Calculated properties

Formula  Space group  System  Method  Remark  E_vac − E_CBM [eV]
Al4PAs2Sb  I-42m  (100) surface, 11.5 Å film  HSE06  -  4.47
trigonal Ag2HfCl6  P-31m  freestanding sheet, N = 4 layers  r2SCAN+D3(BJ)  -  4.13
monoclinic Ag2HgGeSSe3  Cm  (010)-oriented surface, slab thickness = 16.6 Å  r2SCAN  -  5.14
monoclinic HfTiS2Se2  C2/m  freestanding sheet, 1 monolayer  HSE06+D3  -  5.21
monoclinic Hf2ZrS4Te2  C2/m  freestanding sheet, N = 2 layers  HSE12s+SOC  -  4.92
GdFeO3-type BiMnO3  -  (100)-oriented surface, slab thickness = 11.2 Å  r2SCAN  -  4.72
cubic K2Po  Fm-3m  (111)-oriented surface, slab thickness = 4.8 Å  HSE06  -  1.52
orthorhombic MgCd2O3  Cmc2_1  (100)-oriented surface, slab thickness = 10.5 Å  HSE06  -  4.04
Li2RaSnSe4  I-42m  (100) surface, 7.1 Å film  HSE06  -  3.53
monoclinic In3AlN2As2  Cm  (010)-oriented surface, slab thickness = 5.5 Å  PBEsol  -  4.43
monoclinic Ba2GaSnAs  P2_1/m  (100)-oriented surface, slab thickness = 15.0 Å  r2SCAN  -  2.82
RbIn4I5  -  (100) film, about 11 Å thick ({310} on the underlying cubic axes), with Tl for the outermost In  HSEsol  -  2.42
GaAlS3  -  neutral sulfur monovacancy (next to 3 Al and 1 Ga) in a sheet, supercell size: 20 atoms  PBEsol  doubtful  3.98
tetragonal FrLiPo  P4/nmm  (100)-oriented surface, slab thickness = 12.9 Å  r2SCAN  -  2.12
Ba2OsH6  Fm-3m  (111) surface, 13.8 Å film  vdW-DF2  doubtful: the pseudopotential, basis or grid may have caused an error  0.56
trigonal CsNaCd2Sb2  P-3m1  (11-20)-oriented surface, slab thickness = 4.8 Å  LDA  -  3.03
SrUO4  R-3m  (11-20) surface, 5.8 Å film  MVS  -  2.91
monoclinic TlNbOBr4  C2  freestanding sheet, N = 2 layers  r2SCAN+rVV10  -  5.48
orthorhombic Si2Se  Cmcm  freestanding sheet, N = 3 layers  r2SCAN  -  4.65
Al2SbBi  I-42d  (110) surface, 17.7 Å film  vdW-DF2  -  3.82
cubic MgV4S8  F-43m  (001)-oriented surface, slab thickness = 14.6 Å  r2SCAN  -  5.50
Ca2CrN3  P-1  (100) surface, 14.1 Å film  HSE06  -  1.26
trigonal ordered Cs1.5Rb1.5Bi  P3m1  (11-20)-oriented surface, slab thickness = 6.4 Å  HSE06  -  1.64
orthorhombic SrCaHgAs2  Cmc2_1  (110)-oriented surface, slab thickness = 12.7 Å  r2SCAN  -  2.38